Computed values

1. Cd3Zn2S3Se2 in R3m, -1.5% uniaxial strain along [1-100]: DFT (LDA) directionally averaged hole effective mass (harmonic mean) 0.249 mₑ
2. Tl2ClI in Amm2, -4.5% uniaxial strain along [100], other dimensions held: GLLB-SC directionally averaged hole effective mass (harmonic mean) 0.361 mₑ